Computed values

Task: estimate the rev-vdW-DF2 result for Hf2Zn2Ga(110) (Cmmm, no. 65) (8.0 Å slab) (remark: doubtful: it includes the strain energy of another functional's geometry).
Answer: surface energy 2.1 J/m2

Task: estimate the PBEsol result for Ni3Au (I4/mmm, no. 139).
Answer: net spin moment of the cell 8.196 μB and largest spin moment on one atom 0.551 μB

Q: What does PBEsol give for a V_Au^0 center (site 2 of 3) in MnAu5Cu2 (Pbam, no. 55) (simulation box of 32 atoms)?
A: The density of states within about 0.4 eV of the Fermi level is 0.362 states/eV per atom, the spin polarisation near the Fermi level is -20.98 %, the net spin moment of the cell is 16.76 μB and the largest spin moment on one atom is 3.986 μB.

Q: What does r²SCAN give for a (110) slab of HgTl (approximately 11 Å thick, with Mg on the outermost Hg sites) (remark: doubtful)?
A: The density of states within about 0.2 eV of the Fermi level is 0.475 states/eV per atom.

Q: What does r²SCAN give for Sc substituting for Hf (8-fold site) in Hf5Sn3 (P63/mcm) (1 in 20)?
A: The lattice constant a is 8.400 Å, the lattice constant c is 5.719 Å, the mean distance from the doped site to its 8 nearest neighbours is 2.928 Å and the change in volume per atom is 0.044 %.

Task: estimate the PBEsol result for a Ni_i^0 center in HfNiGe (F-43m, no. 216) (24-site supercell, all Δμ = 0 relative to the elemental phases).
Answer: formation energy 0.8 eV

Task: estimate the PBEsol result for Ti4AgZn (P4/mmm).
Answer: density of states within about 0.2 eV of the Fermi level 0.777 states/eV per atom, shear modulus (Hill average) 51.70 GPa, Young's modulus (Hill average) 136.2 GPa, elastic constant C11 195.7 GPa, elastic constant C12 58.25 GPa and elastic constant C13 116.4 GPa

Task: estimate the r²SCAN result for Ca substituting for Mg (11-fold site) in Mg4Ag2Cu (R-3m) (1 in 16).
Answer: lattice constant a 4.599 Å, lattice constant c 22.37 Å, mean distance from the doped site to its 11 nearest neighbours 3.168 Å and change in volume per atom 2.711 %

Q: What does TASK give for a Br_O center (2-fold site) in palmierite-type Ba3Nb2O8 (1 out of 16)?
A: The net spin moment of the cell is 1.017 μB and the largest spin moment on one atom is 0.747 μB.

Task: estimate the MACE-MPA-0 (machine-learned potential) result for the (010) surface of Sr2GaSbP (P21/m) (8.8 Å film).
Answer: surface energy 0.6 J/m2

Q: What does PBEsol+D3(BJ) give for SnGe4C(100) (I-4m2, no. 119) (5.7-Å-thick slab passivated with hydrogen)?
A: The density of states within about 0.2 eV of the Fermi level is 0.055 states/eV per atom.

Task: estimate the HSE06 result for ordered Pb4MgTe2.5S0.5Se2 (Amm2, no. 38).
Answer: density 7.268 g/cm³, mean distance to the nearest neighbour 2.883 Å, lattice constant a 6.309 Å, lattice constant b 6.308 Å, lattice constant c 30.91 Å and mean distance from S to its nearest neighbour 2.772 Å

Q: What does TM give for a C_B center in iridium monoboride (P-6m2, no. 187) (1 out of 18)?
A: The density of states within about 0.4 eV of the Fermi level is 0.345 states/eV per atom.

Q: What does PBEsol give for Ti4VFe5(101) (P4/mmm, no. 123) (11.4 Å slab)?
A: The work function is 3.9 eV.

Task: estimate the PBEsol result for an In_Cd center (site 4 of 4) in Cd2ZnS2Te (P3m1, no. 156) (6.25% In-doped) (remark: doubtful: the moment doesn't fit the electron count, so bands are partly filled on this k-mesh).
Answer: net spin moment of the cell 0.556 μB and largest spin moment on one atom 0.093 μB

Task: estimate the LC-ωPBE result for CoSb2-type rhodium diphosphide.
Answer: median energy of the optical transitions 8.681 eV

Task: estimate the r²SCAN result for Y2IrNi(100) (P2_1/m, no. 11) (10.4 Å slab).
Answer: work function 2.8 eV

Task: estimate the r²SCAN result for a Hf_Hg center in stannite Cu2HgSiTe4 (1 out of 5).
Answer: lattice constant a 6.179 Å, lattice constant c 11.81 Å, mean distance from the doped site to its 4 nearest neighbours 2.775 Å and change in volume per atom 0.681 %

Task: estimate the r²SCAN result for Fe2Rh6B (Fm-3m, no. 225).
Answer: formation energy -0.2 eV/atom

Q: What does PET-MAD-S 1.6 (machine-learned potential) give for a S_Te^0 center (site 2 of 2) in Ge7S2Se3Te2 (Cm, no. 8) (42-site supercell, all Δμ = 0 relative to the elemental phases)?
A: The formation energy is -0.3 eV.

Q: What does r²SCAN give for Cu7Si (Fm-3m, no. 225)?
A: The lattice constant a is 7.168 Å.

Q: What does optB88-vdW give for Ti4TaRu(110) (C2/m, no. 12) (11.6 Å slab)?
A: The work function is 2.9 eV.

Q: What does HISS give for a (001) slab of Sc2ZrN3 (t_film ≈ 10 Å, surface ∥ parent {110}_cubic, outermost Sc → Y)?
A: The density of states within about 0.2 eV of the Fermi level is 0.377 states/eV per atom.

Task: estimate the PBEsol result for the (10-10) surface of ReB2-type WB2 (P63/mmc) (7.6 Å film).
Answer: work function 4.4 eV

Task: estimate the HISS+SOC result for SrAgTaS4(100) (P2_1/m, no. 11) (11.8 Å slab).
Answer: electron affinity 3.8 eV

Task: estimate the PBEsol result for CoAu3Ni3 (Imm2).
Answer: lattice constant a 2.724 Å, lattice constant b 3.383 Å, lattice constant c 20.28 Å, density 14.68 g/cm³, mean distance to the nearest neighbour 2.516 Å and mean distance from Au to its 12 nearest neighbours 2.758 Å

Q: What does r2SCAN+D3(BJ)-ATM give for the (100) surface of Y2InSn2 (P4/mbm) (3.9 Å film)?
A: The work function is 4.5 eV.

Q: What does HSE06 give for CoCu6Al (R-3m)?
A: The density of states within about 0.2 eV of the Fermi level is 0.242 states/eV per atom, the spin polarisation near the Fermi level is -1.12 % and the largest spin moment on one atom is 1.978 μB.

Q: What does r²SCAN give for a Zn_Mn center in V2CrMn (P4/mmm, no. 123) (1 out of 8)?
A: The lattice constant a is 4.080 Å, the lattice constant c is 2.879 Å, the mean distance from the doped site to its 8 nearest neighbours is 2.547 Å and the change in volume per atom is 0.890 %.

Task: estimate the r²SCAN result for ordered Ba1.5Sr1.5Mg(100) (Immm, no. 71) (8.9 Å slab).
Answer: density of states within about 0.2 eV of the Fermi level 1.229 states/eV per atom

Q: What does r2SCAN+SOC give for Pd4Cu5 (Immm, no. 71)?
A: The density of states within about 0.2 eV of the Fermi level is 0.451 states/eV per atom.

Task: estimate the OFR2 result for the (110) surface of LaPtAuGa2 (P4/nmm) (6.6 Å film) (remark: doubtful: it includes the strain energy of another functional's geometry).
Answer: surface energy 1.2 J/m2